Calculated properties

CdBr2 (space group R-3m) / r2SCAN+rVV10 / elastic tensor component C11 52.9 GPa / elastic tensor component C12 20.2 GPa / elastic tensor component C13 10.4 GPa / elastic tensor component C33 23.9 GPa / elastic tensor component C44 6.3 GPa / elastic tensor component C14 -1.7 GPa
BaSrAl2 (space group Cmcm) / r2SCAN+rVV10 (remark: elastically unstable) / elastic tensor component C11 67.1 GPa / elastic tensor component C12 6.8 GPa / elastic tensor component C13 10.2 GPa / elastic tensor component C22 33.9 GPa / elastic tensor component C23 2.1 GPa / elastic tensor component C33 67.7 GPa
monoclinic TiTeSe₄ (space group C2/m, #12) / r2SCAN+rVV10 / elastic tensor component C44 41.3 GPa / elastic tensor component C55 11.4 GPa / elastic tensor component C66 5.4 GPa / elastic tensor component C15 -0.3 GPa / elastic tensor component C25 -2.0 GPa / elastic tensor component C35 -14.7 GPa
monoclinic SnSbTe₃ (space group P2₁/m, #11) / r2SCAN+rVV10 / elastic tensor component C11 57.0 GPa / elastic tensor component C12 28.5 GPa / elastic tensor component C13 23.2 GPa / elastic tensor component C22 56.2 GPa / elastic tensor component C23 25.3 GPa / elastic tensor component C33 42.8 GPa
orthorhombic SmNiGe₃ (space group Cmmm, #65) / r²SCAN / elastic tensor component C44 66.0 GPa / elastic tensor component C55 63.2 GPa / elastic tensor component C66 77.9 GPa
Ca(VO)2(PO4)2 (space group Fdd2) / r2SCAN+U / elastic tensor component C11 163 GPa / elastic tensor component C12 68.8 GPa / elastic tensor component C13 98.3 GPa / elastic tensor component C22 222 GPa / elastic tensor component C23 80.4 GPa / elastic tensor component C33 259 GPa
orthorhombic La₃Ag₃Al₈ (space group Immm, #71) / r²SCAN / elastic tensor component C11 147 GPa / elastic tensor component C12 60.1 GPa / elastic tensor component C13 40.2 GPa / elastic tensor component C22 112 GPa / elastic tensor component C23 54.4 GPa / elastic tensor component C33 134 GPa
La5S6 (space group C2/m) / r2SCAN+rVV10 / elastic tensor component C11 112 GPa / elastic tensor component C12 36.9 GPa / elastic tensor component C13 51.9 GPa / elastic tensor component C22 112 GPa / elastic tensor component C23 52.4 GPa / elastic tensor component C33 95.0 GPa